Computed values

crystal & space group & theory & remark & energy of mixing from ThPt3 and ThAl3 in the P63/mmc structure [meV/atom] \\
\hline
ThAl$_2$Pt & Cmcm & DFT-PBEsol & doubtful: the cell and its end members may not have kept one structure & -200.4 \\
Th2Al5Pt & Amm2 & DFT-PBEsol & doubtful: the cell and its end members may not have kept one structure & -77.05 \\